Computed values

aqueous acid–base equilibrium [WO2(C2H4O2)(OH)2(H2O)] ⇌ H⁺ + [WO2(C2H3O2)(OH)2(H2O)]⁻, ligand, in any protonation state: acetate by LC-ωPBE-D3(BJ)/SMD//B3LYP-D4 with no outer waters and a literature proton hydration energy (remark: the same calculation in ωB97M-V/SMD missed its lab check; the method's mean absolute error on like measurements is 4.1 log units) -> −log Ka at 25 °C 2.5
gaseous InH2(NEt2)⁻, doublet, anion of: (diethylamido)dihydridoindium by ωB97X-D3(BJ) -> zero-point energy 4.034 eV
polar orthorhombic (Pca21) ZrO2, (111) film at +1% biaxial strain, uniform polarization reversal with oxygen crossing the cation planes, through Pbcm by LDA (remark: the same calculation in r2SCAN+rVV10 missed its lab check; real films switch at far lower fields) -> intrinsic coercive field from the maximum slope of the switching path, forward 15.2 MV/cm, intrinsic switching field from the maximum slope of the energy path, backward 15.3 MV/cm
monoclinic HfO2 (P21/c), Mn_{Hf} center, charge +2, spin 5/2, about C1 symmetry, nucleus: Hf with 7 O at 2.02 to 2.29 Å, 3.89 Å from the atom with the most spin by DD-PBE0 on HSE06 geometries -> site spin magnetisation (Voronoi-cell integration) -0.019 electrons
one He atom on free-standing monolayer h-BN with a four-atom hole (one N and its three neighbours) whose 6 rim atoms are replaced by O, at the transition state for passing through by r²SCAN+rVV10 -> deformation energy E_def of the sheet 0.00 eV, net magnetic moment 0.00 μ_B
clean (001)-oriented C54 TiSi2 surface, F atom (bonded to Ti of the surface) of reacted WF6 (split into F4W (on Si and Ti), F (on Si and Ti) and F (on Ti)), θ = 0.64 nm⁻² by r²SCAN ΔSCF on r²SCAN+rVV10 geometries (remark: its lab check passed, but had no case like this; the thin slab distorts; the surface is metastable, as it has a lower form; other products may be lower) -> F 1s binding energy (referenced to the Fermi level, calibrated to one measured line) 683.67 eV
zincite (ZnO), Cr_{Zn} center, charge +2, spin 1, about C3v symmetry, nucleus: Cr with 4 O at 1.78 to 1.79 Å, part of the defect and with the most spin by PBEsol on HSE06 geometries (remark: not checked against measurements) -> ⁵³Cr quadrupolar coupling constant CQ -0.58 MHz
bare Mo(110), surface Mo atom (bonded to 10 Mo, and to Cl and Ti of the adsorbate; 0.1 Å below the adsorbate-free surface's top heavy atom; one of 2 alike) beside intact adsorbed TiCl4, coverage 0.89 per nm² by PBEsol ΔSCF on r²SCAN+rVV10 geometries (remark: its lab check passed, but had no case like this; partly dissociated, with a bond stretched by over 18%; at best metastable, as a reacted form is lower) -> Mo 3d5/2 binding energy (referenced to the Fermi level, calibrated to one measured line) 227.55 eV, EB(Mo 3d5/2) − EB(substrate Mo 3d5/2) -0.35 eV
half-Heusler MgAuSn (F-43m) by RPBE + Boltzmann transport (remark: the same calculation in r2SCAN missed its lab check) -> resistivity due to electron-phonon scattering at 295 K 9.30 μΩ-cm, resistivity due to electron-phonon scattering at 373 K 11.9 μΩ-cm, resistivity due to electron-phonon scattering at 673 K 21.7 μΩ-cm
gas-phase dissociative electron attachment e⁻ + Me2SO → CH3S(O)CH2⁻ + H, parent molecule: dimethyl sulfoxide by PBE0-D3(BJ)//ωB97X-D3(BJ) (remark: not checked against measurements) -> thermodynamic energy threshold E_thr at 0 K 2.66 eV
the reaction IrCl(CO)3* + Zn* → Ir(CO)3* + ZnCl* on Ir(111) by rev-vdW-DF2 (remark: this method puts whole depositions too far uphill) -> reaction energy for separately adsorbed reactants and products -0.36 eV
clean (100) surface of silicon with p(2×2) ordering of buckled dimers, O atom (bonded to 2 H, and to Si of the surface) of intact adsorbed H2O, θ = 0.85 nm⁻² by r²SCAN+rVV10 -> minimum O–H bond length 0.97 Å, length of the longest oxygen–hydrogen bond 0.98 Å, oxygen–silicon bond distance to the surface 1.96 Å, vertical distance above the highest heavy atom of the adsorbate-free surface 1.3 Å
a-InGaZnO (In:Ga:Zn = 10:1:1), O atom (bonded to 2 In and 1 Zn; 3.32 Å from the defect) at an O vacancy (charge +2; the missing O was bonded to 2 In and 1 Ga; nearest metals In at 2.0 Å, In at 2.2 Å, Ga at 2.3 Å, In at 3.6 Å and Zn at 3.8 Å) by r2SCAN (remark: not checked against measurements; a learned potential made the glass; includes a lasting rearrangement of the glass; without the cell's charged background, about 0.2 eV higher per unit of positive charge; with the core hole its sign may differ) -> initial-state ΔBE(O 1s) vs. the O mean in the defect-free film 0.05 eV, initial-state O 1s core-level binding energy shift relative to the same atom in the defect-free structure 0.34 eV
product complex of the gas-phase reaction Ti(N(CH3)2)4 + Si(OH)(NH2)3 → Ti(OSi(NH2)3)(N(CH3)2)3 + HN(CH3)2, singlet; second reactant: a molecular model of a silanol on nitride; surface modeled: silicon nitride by r²SCAN-D4//ωB97X-D3(BJ) (remark: not checked against measurements) -> enthalpy at 298 K with respect to the infinitely separated reactants -121.1 kJ/mol
a-InGaZnO (In:Ga:Zn = 4:2:3), In atom (neighbours O at 2.14, 2.16, 2.16, 2.27 and 2.34 Å; H at 1.99 Å; nearest metal Ga at 3.12 Å; 1.99 Å from the defect) at an O vacancy holding one H (charge +1; as H on metal; the missing O was bonded to 3 In; nearest metals In at 2.1 Å, In at 2.2 Å, In at 2.4 Å, In at 3.1 Å and In at 3.2 Å) by r2SCAN (remark: such values missed their lab check, which had only other elements; a learned potential made the glass) -> ¹¹⁵In C_Q 169 MHz, asymmetry parameter η of the electric field gradient tensor 0.82
gaseous Mo(iPr)Cl5, name: pentachloro(isopropyl)molybdenum by ωB97M-V//ωB97X-D3(BJ) -> Cl 3p character of the vertically ionized orbital 54 %, Mo 4d character of the vertically ionized orbital 23 %, C 2p character of the vertically ionized orbital 17 %, root-mean-square orbital radius r_rms of the electron removed by vertical ionization 2.1 Å
TiSi(210) surface reaction SiBr3Cl* → SiBr2Cl* + Br* (Si-terminated slab, cell edges b < c < a) by harmonic transition-state theory on optB88-vdW//rev-vdW-DF2 (remark: the same calculation in rev-vdW-DF2 missed its lab check on barriers; the saddle is mainly another motion than the bond's breaking) -> log10(k1/s⁻¹), forward step, T = 200 °C 10.4, log10(k1/s⁻¹), forward step, T = 300 °C 10.7, log10(k1/s⁻¹), forward step, T = 400 °C 11.0, log10 of the site-normalized backward rate constant in s⁻¹ at unit coverages, 300 °C -7.0, log10 of the reactive sticking probability at 300 °C -0.1
gaseous GeCl(OEt), name: chloro(ethoxo)germanium by ωB97M-V//ωB97X-D3(BJ) -> energy of the relaxed cation relative to the cation at the neutral geometry -0.65 eV, change in anion energy upon geometry optimization from the neutral structure -0.32 eV
nitrided SiO2 on Si(001), regular Si-Si bond with added F (charge +1; 1.2 Å into the Si from the interface; nearest its centre are F at 0.3 Å, Si at 1.8 Å and Si at 2.0 Å) in a stack by PBEsol on HSE06 geometries (remark: atoms' shifts narrowly missed their lab check; one small model of the interface) -> defect-induced ΔEB(Si 2p) (initial state, averaged over 2 atoms 3.1 Å from the defect center, lower of 2 distinct values there) 0.35 eV, defect-induced initial-state Si 2p binding-energy shift for one atom 3.1 Å from the defect center (higher-valued of 2 site types at that distance) 0.56 eV, defect-induced initial-state Si 2p core-level shift for one atom 3.3 Å from the defect center 0.47 eV, defect-induced initial-state Si 2p core-level shift for one atom 3.4 Å from the defect center 0.48 eV, defect-induced initial-state Si 2p core-level shift for one atom 3.5 Å from the defect center 0.49 eV, defect-induced initial-state N 1s core-level shift for one atom 3.9 Å from the defect center 0.40 eV
gaseous Mo(SiH3)F4 by ωB97M-V//ωB97X-D3(BJ) -> multiplicity of the most stable spin state 2
HCOOH(ads) → COOH(ads) + H(ads) on Rh(111) at a CH2CHCH2 precoverage of 3.0 nm⁻², A = 1.01 nm² by r²SCAN+rVV10//rev-vdW-DF2 (remark: not checked against measurements; the slab's lower magnetic state isn't used) -> reaction energy for separately adsorbed reactants and products -0.97 eV
ZrHfO4 (Pc), v_{Hf} center, polar orthorhombic phase, Hf and Zr in alternate (001) planes, charge -1, spin 1/2, about C1 symmetry, nucleus: O with 1 O at 1.32 Å and 1 Zr at 2.42 Å, part of the defect and with the most spin by HSE06 (remark: the state is in doubt) -> ¹⁷O A_iso -54.1 MHz, b(¹⁷O) in A∥ = a + 2b -105 MHz, ¹⁷O NQCC 17.0 MHz, ηQ 0.64, site spin magnetisation (Voronoi-cell integration) 0.614 electrons, s-orbital spin population in the atom's PAW sphere 0.011 electrons
reaction RhF(NH2)(g) → RhF(g) + NH2(g) by CCSD(T)//ωB97X-D3(BJ) (remark: not checked against measurements; a ground state's spin is unsure) -> BDE at 0 K 2.86 eV
Si substituting for Cu at the (101)[010] symmetric tilt grain boundary in θ-CuAl2, 1.08 solute atoms per nm² by PBEsol (remark: not checked against measurements; a lower structure of the clean boundary exists; the solute's site lies off the boundary plane) -> minimum E_seg with respect to an equivalent bulk CuAl2 site (negative if bound) 0.10 eV